First-principles data

| Compound | Symmetry | System | Functional | Remark | Result |
|---|---|---|---|---|---|
| (11-20) hexagonal ZrHfN2 surface | P-6m2 | t_film = 7.9 Å | DFT-PBEsol | - | average nearest-neighbor distance ⟨d_NN⟩ 2.156 Å; film thickness measured between the outermost atomic centers 6.274 Å; min. internuclear distance 2.063 Å |
| CoNi2Si6 | Immm | (100) surface, 7.6 Å film | DFT-r2SCAN | - | average nearest-neighbor distance ⟨d_NN⟩ 2.302 Å; film thickness measured between the outermost atomic centers 5.759 Å; min. internuclear distance 2.253 Å |
| tetragonal dicobalt boride (Co2B) | I4/mcm | (101)-oriented surface, t_film = 6.4 Å | DFT-PBEsol | - | average nearest-neighbor distance ⟨d_NN⟩ 2.040 Å; film thickness measured between the outermost atomic centers 5.168 Å; min. internuclear distance 1.997 Å |
| Ge2BiSb3Te8 | Pm | sheet, 2 layers | rev-vdW-DF2 | - | average nearest-neighbor distance ⟨d_NN⟩ 2.981 Å; out-of-plane distance between the outermost atoms 25.10 Å; mean interlayer spacing ⟨d⟩ 13.93 Å |
| orthorhombic hafnium titanate (HfTiO4) | Pmn21 | (100)-oriented surface, t_film = 7.8 Å | DFT-PBE | - | average nearest-neighbor distance ⟨d_NN⟩ 1.854 Å; film thickness measured between the outermost atomic centers 6.236 Å; min. internuclear distance 1.796 Å |
| (100) rutile magnesium fluoride surface | P42/mnm | t_film = 4.7 Å | DFT-PBE | - | average nearest-neighbor distance ⟨d_NN⟩ 1.934 Å; film thickness measured between the outermost atomic centers 4.261 Å; min. internuclear distance 1.919 Å |
| (0001) trigonal CuAu2 surface | P-3m1 | t_film = 13.4 Å | DFT-PBE | - | average nearest-neighbor distance ⟨d_NN⟩ 2.690 Å; film thickness measured between the outermost atomic centers 10.89 Å; min. internuclear distance 2.689 Å |
| (010) monoclinic zirconia surface | - | t_film = 5.2 Å | DFT-PBEsol | - | average nearest-neighbor distance ⟨d_NN⟩ 1.977 Å; film thickness measured between the outermost atomic centers 4.149 Å; min. internuclear distance 1.928 Å |
| AgCu2Sn | Pmn21 | (100) surface, 8.9 Å film | DFT-PBEsol | - | average nearest-neighbor distance ⟨d_NN⟩ 2.645 Å; film thickness measured between the outermost atomic centers 6.923 Å; min. internuclear distance 2.581 Å |
| (001) orthorhombic Cr2TiSi6 surface | C222 | t_film = 6.3 Å | DFT-PBE | doubtful | average nearest-neighbor distance ⟨d_NN⟩ 2.475 Å; film thickness measured between the outermost atomic centers 4.440 Å; min. internuclear distance 2.369 Å |
| (11-20) trigonal AlGaNAs surface | P3m1 | t_film = 7.1 Å | DFT-PBEsol | - | average nearest-neighbor distance ⟨d_NN⟩ 2.003 Å; film thickness measured between the outermost atomic centers 6.647 Å; min. internuclear distance 1.811 Å |
| (11-20) rhombohedral GaInPAs surface | R3m | t_film = 4.0 Å | DFT (LDA) | - | average nearest-neighbor distance ⟨d_NN⟩ 2.364 Å; film thickness measured between the outermost atomic centers 2.847 Å; min. internuclear distance 2.269 Å |
| (11-20) trigonal ZrSiC2 surface | P3m1 | t_film = 8.3 Å | DFT-PBEsol | - | average nearest-neighbor distance ⟨d_NN⟩ 1.966 Å; film thickness measured between the outermost atomic centers 6.635 Å; min. internuclear distance 1.775 Å |
| (110) rock salt manganese(II) oxide surface | Fm-3m | t_film = 7.9 Å | DFT-PBE | not the ground state | average nearest-neighbor distance ⟨d_NN⟩ 2.125 Å; film thickness measured between the outermost atomic centers 6.119 Å; min. internuclear distance 2.053 Å |
| (100) orthorhombic AlGaN2 surface | Pmn21 | t_film = 7.9 Å | DFT-PBEsol | - | average nearest-neighbor distance ⟨d_NN⟩ 1.857 Å; film thickness measured between the outermost atomic centers 6.383 Å; min. internuclear distance 1.790 Å |
| monoclinic nickel trialuminide (NiAl3) | C2/m | (010)-oriented surface, t_film = 6.9 Å | DFT-PBEsol | - | average nearest-neighbor distance ⟨d_NN⟩ 2.528 Å; film thickness measured between the outermost atomic centers 5.761 Å; min. internuclear distance 2.403 Å |
| (010) orthorhombic WNb surface | Cmmm | t_film = 15.9 Å | DFT-PBE | - | average nearest-neighbor distance ⟨d_NN⟩ 2.762 Å; film thickness measured between the outermost atomic centers 13.72 Å; min. internuclear distance 2.684 Å |
| (11-20) trigonal GeSiCSn surface | P3m1 | t_film = 7.4 Å | DFT-PBEsol | - | average nearest-neighbor distance ⟨d_NN⟩ 2.046 Å; film thickness measured between the outermost atomic centers 6.872 Å; min. internuclear distance 1.776 Å |
| (11-20) trigonal AlB2P2Sb surface | P3m1 | t_film = 7.2 Å | DFT-PBE | - | average nearest-neighbor distance ⟨d_NN⟩ 2.056 Å; film thickness measured between the outermost atomic centers 6.319 Å; min. internuclear distance 1.909 Å |
| (11-20) hexagonal CuAl surface | P-6m2 | t_film = 8.3 Å | DFT-r2SCAN | - | average nearest-neighbor distance ⟨d_NN⟩ 2.480 Å; film thickness measured between the outermost atomic centers 6.941 Å; min. internuclear distance 2.460 Å |
| tetragonal molybdenum diarsenide (MoAs2) | I4/mmm | (100)-oriented surface, t_film = 5.0 Å | DFT-PBEsol | - | average nearest-neighbor distance ⟨d_NN⟩ 2.450 Å; film thickness measured between the outermost atomic centers 3.649 Å; min. internuclear distance 2.242 Å |
| (100) tetragonal Fe2BaPAs surface | I4mm | t_film = 7.7 Å | DFT-PBEsol | doubtful | average nearest-neighbor distance ⟨d_NN⟩ 2.410 Å; film thickness measured between the outermost atomic centers 6.044 Å; min. internuclear distance 2.122 Å |
| (11-20) rhombohedral ZnK4As2 surface | R-3m | t_film = 11.4 Å | DFT-PBEsol | - | average nearest-neighbor distance ⟨d_NN⟩ 2.827 Å; film thickness measured between the outermost atomic centers 8.627 Å; min. internuclear distance 2.287 Å |
| monoclinic BiSn2Sb3Te8 | Cm | two-dimensional crystal, 2 layers thick | rev-vdW-DF2 | - | average nearest-neighbor distance ⟨d_NN⟩ 3.073 Å; out-of-plane distance between the outermost atoms 25.09 Å; mean interlayer spacing ⟨d⟩ 13.91 Å |
| (111) cubic HgPt3 surface | Pm-3m | t_film = 6.9 Å | DFT-r2SCAN | - | average nearest-neighbor distance ⟨d_NN⟩ 2.792 Å; film thickness measured between the outermost atomic centers 5.379 Å; min. internuclear distance 2.770 Å |
| monoclinic zirconium disulfide (ZrS2) | P21/c | (001)-oriented surface, t_film = 6.2 Å | DFT-PBEsol | - | average nearest-neighbor distance ⟨d_NN⟩ 2.422 Å; film thickness measured between the outermost atomic centers 5.573 Å; min. internuclear distance 2.289 Å |
| Hf2ZrWC4 | C2/m | (010) surface, 6.4 Å film | DFT-PBEsol | - | average nearest-neighbor distance ⟨d_NN⟩ 2.108 Å; film thickness measured between the outermost atomic centers 4.801 Å; min. internuclear distance 2.010 Å |
| GaAl2P3 | - | (010) film, about 12 Å thick ({110} on the underlying cubic axes), with As for the outermost P | DFT-PBEsol | - | average nearest-neighbor distance ⟨d_NN⟩ 2.359 Å; out-of-plane distance between the outermost atoms 10.36 Å; minimum distance d_min from a substitution site to any atom in the rest of the slab 2.399 Å |
| (001) cubic cobalt diselenide surface | Pa-3 | t_film = 8.8 Å | DFT-PBE | - | average nearest-neighbor distance ⟨d_NN⟩ 2.379 Å; film thickness measured between the outermost atomic centers 7.368 Å; min. internuclear distance 2.362 Å |
| (100) α-cadmium sulfate surface | Pmn21 | t_film = 16.3 Å | DFT-PBEsol | - | average nearest-neighbor distance ⟨d_NN⟩ 1.609 Å; film thickness measured between the outermost atomic centers 15.40 Å; min. internuclear distance 1.472 Å |
| (010) orthorhombic Cu5Mg3 surface | Amm2 | t_film = 6.0 Å | DFT-PBEsol | - | average nearest-neighbor distance ⟨d_NN⟩ 2.537 Å; film thickness measured between the outermost atomic centers 4.948 Å; min. internuclear distance 2.470 Å |
| L12 ZnPt3 | Pm-3m | (111) surface, 4.5 Å film | DFT-PBE | - | average nearest-neighbor distance ⟨d_NN⟩ 2.727 Å; film thickness measured between the outermost atomic centers 2.330 Å; min. internuclear distance 2.715 Å |